PBE0-D3(BJ)//ωB97X-D3(BJ) gives the gas-phase dissociative electron attachment e⁻ + ScCl2(OiPr) → ScCl(OiPr) + Cl⁻ (remark: not checked against measurements) a 0 K thermochemical threshold energy of 1.68 eV.
PBE0-D3(BJ)//ωB97X-D3(BJ) predicts that the gas-phase dissociative electron attachment e⁻ + PhNHMe → C6H6N⁻ (SMILES [NH]c1ccccc1) + CH3 (parent molecule: N-methylaniline) (remark: not checked against measurements) has a 0 K thermochemical threshold energy of 1.54 eV.
ωB97M-V//ωB97X-D3(BJ) gives the gas-phase dissociative ionization e⁻ + GaCl(NEtMe) → Ga(NEtMe) + Cl⁺ + 2 e⁻ (remark: not checked against measurements) a 0 K thermochemical threshold energy of 15.42 eV.
PBE0-D3(BJ)//ωB97X-D3(BJ) predicts that the gas-phase electron-impact dissociative ionization Ni(NH₂)₂ + e⁻ → NH₂⁺ + Ni(NH₂) + 2e⁻ (remark: not checked against measurements) has a 0 K thermochemical threshold energy of 14.43 eV.
CCSD(T)//ωB97X-D3(BJ) gives the reaction CHClI₂(g) + e⁻ → CHClI⁻(g) + I(g) (remark: not checked against measurements) a 0 K thermochemical threshold energy of 0.17 eV.
CCSD(T)//ωB97X-D3(BJ) predicts that the gas-phase dissociative electron attachment e⁻ + ZnH(OMe) → Zn(OMe)⁻ + H (remark: not checked against measurements) has a 0 K thermochemical threshold energy of 1.77 eV.
PBE0-D3(BJ)//ωB97X-D3(BJ) gives the gas-phase ion-pair formation e⁻ + PH2(NHtBu) → PH(NHtBu)⁺ + H⁻ + e⁻ (remark: not checked against measurements) a 0 K thermochemical threshold energy of 9.18 eV.
B2GP-PLYP-D3(BJ)//ωB97X-D3(BJ) predicts that the gas-phase dissociative ionization e⁻ + AcOtBu → tBu⁺ + OAc + 2 e⁻ (parent molecule: tert-butyl acetate) (remark: this method's mean absolute error is over its lab check's limit) has a 0 K thermochemical threshold energy of 10.36 eV.